Calculated properties

Compound; System; Functional; Remark; net growth per cycle (GPC) of Mo at 100 °C [atoms/nm²]; net growth per cycle (GPC) of Si at 100 °C [atoms/nm²]; net growth per cycle (GPC) of Mo at 200 °C [atoms/nm²]; net growth per cycle (GPC) of Si at 200 °C [atoms/nm²]; net growth per cycle (GPC) of Mo at 300 °C [atoms/nm²]; net growth per cycle (GPC) of Si at 300 °C [atoms/nm²]
MoSi2 thermal ALD using MoO2Br2 as the first precursor and SiH3CH3 as the second, on the Mo/Si-terminated tetragonal MoSi2(110) substrate; doses: 10 Pa for 2 s then 100 Pa for 10 s, with 5 s purges; a mean-field microkinetic model on optB88-vdW//rev-vdW-DF2 (worse than guessing on published processes); "this model missed its lab check; saturation is unsure, as dense layers rebuild the surface; no growth of MoSi2, with solid C favoured; that may be false, as this functional puts deposition too far uphill"; 0.00; 0.0077; 0.00; 0.00; 0.00; 0.00